First-principles data

CaFeSbO5 (space group C2/c), cadmium-for-iron substitution, 1 in 4 | PBEsol+DMFT | largest paramagnetic-state d-shell local moment at long times 4.662 μ_B | max. d-shell μ_inst 4.694 μ_B
potassium aluminum sulfide (KAlS2) (space group C2), tin-for-aluminum substitution (site 2 of 2), 1 in 8 | r2SCAN | total magnetization of the cell 1 μ_B | largest on-site spin moment 0.183 μ_B
GaS (gallium(II) sulfide) (space group R-3m), nickel-for-gallium substitution, 1 in 14 | LDA | total magnetization of the cell 0.984 μ_B | largest on-site spin moment 0.566 μ_B
FeNi2 (space group P-62m), neutral Fe vacancy (site 1 of 2), 27-atom cell | r2SCAN+rVV10 | density of states within about 0.4 eV of the Fermi energy 0.777 states/eV per atom | spin polarization around the Fermi energy -65.50 % | total magnetization of the cell 35.74 μ_B | largest on-site spin moment 3.155 μ_B
eta2-AlCu, germanium-for-copper substitution (site 3 of 3), 1 in 15 | PET-MAD-S 1.6 (machine-learned potential) | ΔE_sub 1.60 eV
CuIn3 intermetallic (space group P21/m), (110) slab, 10.6 Å film | LDA (remark: doubtful: it includes the strain energy of another functional's geometry) | surface energy γ 0.69 J m-2
lanthanum platinum palladium phosphide (La2PtPdP2) (space group P-6m2), sulfur-for-phosphorus substitution (next to 3 Pd), 1 in 8 | optB86b-vdW (remark: doubtful: it includes the strain energy of another functional's geometry) | ΔE_sub -0.41 eV
gold silver germanide (Au6Ag5Ge) (space group C2/m), (010) slab, 13.0 Å film | HSE12s (remark: doubtful: it includes the strain energy of another functional's geometry) | surface energy γ 0.90 J m-2
Pb3Se2Te (space group P2/m), (110) slab, 11.4 Å film | HSE06 | calculated lowest direct band-gap energy E_dir 0.969 eV
Sc2HfPd3Ge3 (space group Amm2), (010) surface, 5.8 Å film | rev-vdW-DF2 (remark: doubtful: it includes the strain energy of another functional's geometry) | surface energy γ 1.87 J m-2
Nb3Cu2 intermetallic (space group I4/mmm) | PBEsol (remark: without LO-TO splitting) | maximum zone-center phonon frequency (no LO-TO splitting) 255 1/cm
Na2SrO2 (space group P-3m1), neutral Sr vacancy, 45-atom cell, from the pure elements | LAK (remark: doubtful: it includes the strain energy of another functional's geometry) | energy of formation 7.87 eV
La6In2Au10Ag3Ga9 (space group C2), middle pair | r2SCAN | density of states within about 0.4 eV of the Fermi energy 0.494 states/eV per atom
Sr3Ag2In9 intermetallic (space group C2/m), neutral indium self-interstitial, 28-atom cell | LDA | density of states within about 0.4 eV of the Fermi energy 0.348 states/eV per atom
lead tin sulfide (PbSnS2) (space group P-3m1), (10-10) slab, 4.7 Å film | PBEsol | surface energy γ 0.30 J m-2
IrRhZnAl intermetallic (space group F-43m), (110) slab, 8.4 Å film | optB88-vdW (remark: doubtful) | density of states within about 0.2 eV of the Fermi energy 0.571 states/eV per atom
NbWSe4 (space group Pmma) | r2SCAN+rVV10 | density of states within about 0.4 eV of the Fermi energy 0.439 states/eV per atom
In2Al5P3Sb4 (space group R3m) | MACE-MPA-0 (machine-learned potential) | G_Hill 24.24 GPa | VRH Young's modulus 64.16 GPa | second-order elastic constant C11 97.20 GPa | second-order elastic constant C12 44.35 GPa | second-order elastic constant C13 38.29 GPa | second-order elastic constant C33 109.1 GPa
Ca3Cu8Ga3 intermetallic (space group P-1), neutral copper vacancy defect (next to 3 Ca, 3 Cu and 4 Ga), 28-atom cell, from the pure elements | HSE06 (remark: doubtful: it includes the strain energy of another functional's geometry) | energy of formation 0.72 eV
UOS (uranium oxysulphide) (space group P4/nmm) | optPBE-vdW (remark: doubtful) | density of states within about 0.4 eV of the Fermi energy 1.720 states/eV per atom | spin polarization around the Fermi energy 91.20 %
Sb4Se4TeS (space group C2/m) | rev-vdW-DF2 | formation energy per atom -0.23 eV atom⁻¹
2H-VSe2 (space group P63/mmc), sheet, 1 layer | rev-vdW-DF2+SOC | EA 5.53 eV
beryllium mercury zinc telluride (Be2HgZnTe4) (space group P3m1), (11-20) slab, 6.3 Å film | HSE06 | mean NN distance 2.495 Å | film thickness measured between the outermost atomic centers 5.120 Å | shortest interatomic contact 2.358 Å
La2CuSi2 (space group C2/m) | PBEsol | density of states within about 0.4 eV of the Fermi energy 0.621 states/eV per atom
Ir3RhAl4 intermetallic (space group I4/mmm), germanium-for-aluminum substitution, 1 in 16 | r2SCAN | density of states within about 0.4 eV of the Fermi energy 0.380 states/eV per atom
Ru3Rh2CoAl6 intermetallic (space group Immm), (001) slab, 6.3 Å film | HSE03 | workfunction 4.73 eV
In4Al4PAs7 (space group R3m) | BEEF-vdW | calculated widest DOS gap near the Fermi level EF 0.587 eV | calculated energy gap between occupied and unoccupied states 0.587 eV
Ta4CS5 (space group C2/m) | PET-OMAD-S (machine-learned potential) | G_Hill 59.19 GPa | VRH Young's modulus 148.0 GPa | polycrystalline Poisson's ratio ν (Hill average) 0.250 | longitudinal acoustic velocity (polycrystalline average) 4.441 km/s | transverse wave speed cT in a polycrystalline solid 2.562 km/s | Debye temperature from elastic constants 332.6 K
titanium iron antimonide (Ti10FeSb5) (space group C2), neutral titanium vacancy defect (15-fold site), 32-atom cell | PBEsol (remark: doubtful) | total magnetization of the cell 0.000 μ_B
hafnium titanium nitride (Hf6TiN7) (space group R-3), neutral nitrogen vacancy defect (next to 6 Hf), 28-atom cell, from the pure elements | PET-OMAD-S (machine-learned potential) | energy of formation 3.39 eV
TiP2O6F2 (space group P-3), 2D sheet, 2 layers | HSEsol | calculated energy band gap 4.86 eV
vanadium nickel silicide (VNiSi) (space group Pnma), (010) slab, 3.5 Å film | r2SCAN (remark: doubtful) | surface energy γ 2.50 J m-2